{"formula": "orthorhombic Zr2InN", "sg": "No. 63", "xc": "r²SCAN", "mean Bader basin volume (Zr) [Å³]": 15.4, "mean Bader basin volume (In) [Å³]": 25.7, "mean Bader basin volume (N) [Å³]": 12.4}
{"formula": "orthorhombic Pd2NiGa", "sg": "No. 69", "xc": "r²SCAN", "elastic constant (C11) [GPa]": 215, "elastic constant (C12) [GPa]": 159, "elastic constant (C13) [GPa]": 137, "elastic constant (C22) [GPa]": 239, "elastic constant (C23) [GPa]": 152, "elastic constant (C33) [GPa]": 248}
{"formula": "triclinic C20H12FIO2S", "sg": "No. 2", "xc": "r2SCAN+rVV10", "volume [Å³/atom]": 11.2}
{"formula": "orthorhombic Ra4AsI5", "sg": "No. 71", "xc": "r2SCAN+rVV10", "nearest neighbours (Ra–As) [Å]": 3.40, "nearest neighbours (Ra–I) [Å]": 3.50}
{"formula": "hexagonal Ti3Cr2Si3", "sg": "No. 193", "xc": "r²SCAN", "electrons per atom (filled shells, Ti 3d)": 3.0, "band centre from the Fermi level (filled shells, Ti 3d) [eV]": -1.93, "electrons per atom (filled shells, Cr 3d)": 5.3, "band centre from the Fermi level (filled shells, Cr 3d) [eV]": -2.29, "electrons per atom (filled shells, Si 3p)": 3.0, "band centre from the Fermi level (filled shells, Si 3p) [eV]": -3.76}
{"formula": "monoclinic Y2Zr3Ga4", "sg": "No. 14", "xc": "r²SCAN", "magnetisation [T]": 0.13, "spin polarisation at Fermi level [%]": 58}
{"formula": "tetragonal MgIrSn4", "sg": "No. 140", "xc": "r²SCAN", "states at the Fermi level per eV per atom of its element (Ir 5d)": 0.68, "states at the Fermi level per eV per atom of its element (Sn 5s)": 0.16, "states at the Fermi level per eV per atom of its element (Sn 5p)": 0.27}
{"formula": "CsNbN2", "sg": "Fd-3m", "xc": "r²SCAN", "mean Bader charge (Cs) [e]": 0.81, "mean Bader charge (Nb) [e]": 2.35, "mean Bader charge (N) [e]": -1.58}
{"formula": "orthorhombic Ir3InB2", "sg": "No. 51", "xc": "r²SCAN", "mean Bader charge (Ir) [e]": -0.41, "mean Bader charge (In) [e]": 0.76, "mean Bader charge (B) [e]": 0.23}
{"formula": "trigonal RbGaUCl6", "sg": "No. 163", "xc": "r2SCAN+U", "mean Bader basin volume (Rb) [Å³]": 30.0, "mean Bader basin volume (Ga) [Å³]": 24.4, "mean Bader basin volume (U) [Å³]": 19.1, "mean Bader basin volume (Cl) [Å³]": 36.4}
{"formula": "tetragonal Sc8GaC4", "sg": "No. 87", "xc": "r²SCAN", "nearest neighbours (Sc–C) [Å]": 2.27, "nearest neighbours (Sc–Ga) [Å]": 3.21}
{"formula": "tetragonal CaPb", "sg": "No. 123", "xc": "r²SCAN", "remark": "metallic, and in good metals electrons carry most of the heat", "bulk over shear modulus": 1.76, "longitudinal sound speed [km/s]": 3.14, "transverse sound speed [km/s]": 1.79, "mean sound speed [km/s]": 1.99, "Debye temperature [K]": 191, "minimum lattice thermal conductivity [W/(m K)]": 0.39}